According to GGA-PBEsol, NbMnAl [P6₃/mmc] has a net magnetic moment μ of 0.67 Bohr magnetons per atom.

According to GGA-PBEsol, Ca₃HfZrO₇ [I4mm] has a formation energy of -3.25 eV/atom.